Q: What does r2SCAN+D3(BJ) give for Na2PdH6 (sodium palladium hydride) (space group Fm-3m) (+3% [001] uniaxial strain, lateral dimensions fixed)?
A: The static εr is 7.

Q: What does HSE06 give for the V-Cr-W compound VCrW (space group I4mm)?
A: The E_form is 0.2 eV per atom.

Task: estimate the HSE06 result for RhCuTe4 (rhodium copper telluride) (space group P2/m) (uniaxially strained by +1.6% along [100]).
Answer: cell volume per atom 26 Å3/atom

Task: estimate the r2SCAN result for the Ba-Ni-Pt compound Ba8Ni3Pt (space group R-3m).
Answer: ρ 4.626 g/cc, average nearest-neighbor distance 3.091 Å, lattice parameter a 9.040 Å, c 22.36 Å, average distance between Pt and its 6 nearest neighbours 3.111 Å and average distance between Ni and its 6 nearest neighbours 3.090 Å